{"compound": "VHf2TaSi4", "space_group": "Pmmm", "system": "at 12 GPa", "method": "r2SCAN", "density of states within about 0.2 eV of the Fermi level [states/eV per atom]": 0.418}
{"compound": "BaSrCaPbSe4", "space_group": "P-1", "system": "ordered P-1 structure", "method": "PET-MAD-S 1.6+D3(BJ) (machine-learned potential)", "bulk modulus [GPa]": 48}
{"compound": "NbAs", "space_group": "I4_1md", "system": "shear strain of +3.38% between the [001] and [110] directions", "method": "WC", "energy relative to the unstrained cell [meV/atom]": 4.756, "shear stress [GPa]": 2.888}
{"compound": "Ba2Pd2TeSeO12", "space_group": "C2", "method": "MACE-MPA-0 (machine-learned potential)", "formation energy [eV per atom]": -1.42}
{"compound": "Ne", "space_group": "Fm-3m", "system": "at p = 4 GPa", "method": "LDA", "volume [Å³ per atom]": 11.6}
{"compound": "NbIrCo", "space_group": "P6_3/mmc", "method": "SevenNet-l3i5 (machine-learned potential)", "shear modulus (Hill average) [GPa]": 37.36, "Young's modulus (Hill average) [GPa]": 106.9, "elastic constant C11 [GPa]": 353.4, "elastic constant C12 [GPa]": 251.3, "elastic constant C13 [GPa]": 170.5, "elastic constant C33 [GPa]": 435.6}
{"compound": "Cd3Be2STe4", "space_group": "Cm", "method": "HSE06", "volume [Å³ per atom]": 27.5}
{"compound": "C12H12Cl4N2Pd", "space_group": "P-1", "method": "HSE06+D3(BJ)", "theoretical band gap [eV]": 2.38}
{"compound": "Rb2ZnPo2", "space_group": "Ibam", "method": "HSE06", "theoretical band gap [eV]": 1.96}
{"compound": "CoNiZnO4", "space_group": "Imma", "method": "PBEsol", "longest distance from Ni to its first shell of neighbours [Å]": 2.023}
{"compound": "Ta2Rh2GaAl", "space_group": "P-6m2", "method": "r2SCAN", "density [g/cm³]": 12.16, "mean distance to the nearest neighbour [Å]": 2.593, "lattice constant a [Å]": 4.444, "lattice constant c [Å]": 5.305, "mean distance from the Ta site to its 14 nearest neighbours [Å]": 2.855}
{"compound": "Nb5Co2", "space_group": "I4/mmm", "method": "PBEsol", "volume [Å³ per atom]": 15.4}
{"compound": "UAuC2", "space_group": "P4/nmm", "method": "PBEsol+SOC", "density of states within about 0.2 eV of the Fermi level [states/eV per atom]": 1.196, "largest spin moment on one atom [μB]": 1.008, "largest orbital moment on one atom, in size [μB]": 1.519}
{"compound": "Mg4SnSe2Te3", "space_group": "R3m", "method": "BEEF-vdW", "remark": "doubtful: it includes the strain energy of another functional's geometry", "formation energy [eV per atom]": -0.82}
{"compound": "Mg2Cd2Zn3S7", "space_group": "Cm", "method": "MACE-MPA-0 (machine-learned potential)", "remark": "without LO-TO splitting", "highest zone-center phonon frequency [cm⁻¹]": 359}
{"compound": "AlGaN2", "space_group": "P3m1", "method": "PBEsol", "volume [Å³ per atom]": 10.9}
{"compound": "C2H6Cl2STe", "space_group": "P2_1", "method": "PBEsol", "mean electron effective mass [electron masses]": 2.27}
{"compound": "TaNb3W2Mo6", "space_group": "Immm", "system": "at p = 3 GPa", "method": "r2SCAN", "longest distance from Nb to its first shell of neighbours [Å]": 2.785, "change in volume [%]": -1.165}
{"compound": "Ti2Co2Ag", "space_group": "P4/mbm", "method": "PET-OMat-S (machine-learned potential)", "volume [Å³ per atom]": 14.1}
{"compound": "Au2Ge", "space_group": "Fm-3m", "method": "HSE06", "formation energy [eV per atom]": 0.14}
{"compound": "FeBiO", "space_group": "R-3m", "method": "AM05", "remark": "doubtful: it includes the strain energy of another functional's geometry", "formation energy [eV per atom]": -0.45}
{"compound": "Ti4CoHg", "space_group": "P4/mmm", "method": "r2SCAN", "volume [Å³ per atom]": 16.3}
{"compound": "CdSn2O2Br2", "space_group": "C2/m", "method": "LDA", "formation energy [eV per atom]": -1.49}
{"compound": "InGa3N4", "space_group": "R3m", "system": "shear strain of +3% between the [0001] and [1-100] directions", "method": "r2SCAN", "mean electron effective mass [electron masses]": 0.12}
{"compound": "half-Heusler MgCuSb", "space_group": "F-43m", "system": "(001) plane strained biaxially by -1.5%", "method": "r2SCAN", "density of states within about 0.2 eV of the Fermi level [states/eV per atom]": 0.102, "energy relative to the unstrained cell [meV/atom]": 3.583, "mean in-plane stress, positive in tension [GPa]": -1.994}
{"compound": "TaWSSe3", "space_group": "P-3m1", "system": "at p = 6 GPa", "method": "rVV10", "density of states within about 0.4 eV of the Fermi level [states/eV per atom]": 0.356}
{"compound": "NiAlCl6", "space_group": "C2/m", "method": "LDA", "density of states within about 0.4 eV of the Fermi level [states/eV per atom]": 0.378, "spin polarisation near the Fermi level [%]": 58.19, "largest spin moment on one atom [μB]": 0.621}
{"compound": "TaWMo2Se8", "space_group": "P-6m2", "method": "r2SCAN+rVV10", "volume [Å³ per atom]": 21.1}
{"compound": "MgAl2N", "space_group": "P6_3/mmc", "method": "SevenNet-0 (machine-learned potential)", "remark": "doubtful: it relaxed to a cell whose proportions differ from the given one's by over 8%", "lowest optical phonon at the zone centre (negative if imaginary) [cm⁻¹]": 26.02}
{"compound": "LaAu2Li2", "space_group": "I4/mmm", "method": "r2SCAN", "density of states within about 0.2 eV of the Fermi level [states/eV per atom]": 0.454}
{"compound": "PF3", "space_group": "Ama2", "system": "at p = 8 GPa", "method": "MACE-MPA-0+D3(BJ) (machine-learned potential)", "volume [Å³ per atom]": 13.0}
{"compound": "K2Ge2Se5", "space_group": "P2_1/c", "method": "HSE06", "mean electron effective mass [electron masses]": 0.39}